Computed values

Cu4CdGe2S7 (Cc), (11-1) surface / r²SCAN / E_surf 0.40 J m-2
AsRhTi (Pnma), (210) surface plane / r²SCAN / ΔE_ads(H2O) at the r²SCAN level -0.98 eV / ΔE_ads(NH3) at the r²SCAN level -1.29 eV / r2SCAN adsorption energy difference (H2O minus NH3) 0.31 eV
Mg6PdIn3 (P4/mmm) / r2SCAN+rVV10 / shear modulus 22 GPa / modulus of elasticity 58 GPa
ordered Mg0.75Cd0.25Se (Pm-3m) / r2SCAN+rVV10 / density 4.95 g/cm3 / energy relative to the most stable decomposition products 31 meV atom⁻¹ / E_coh 3.45 eV atom⁻¹
Ag7CoCr8S32Zr8 (Fmm2) / r²SCAN / incompressibility 79 GPa
cubic antimony trioxide / HSE06 / calculated E_g (direct) 4.65 eV / calculated energy gap including spin-orbit interaction 4.44 eV / density 5.09 g/cm3 / energy relative to the most stable decomposition products -77 meV atom⁻¹; vs expt.: band gap = 4.2 eV (senarmontite), density = 5.58 g/cm³ (senarmontite); Sb2O3 (orthorhombic, Pccn): optical gap = 3.3 eV
chalcopyrite silver gallium selenide / r2SCAN+rVV10 / magnetic moment per atom 0.00 Bohr magnetons per atom
ScSe4Te (C2/m), (40-1) surface plane / r2SCAN+rVV10 / E_surf 0.22 J m-2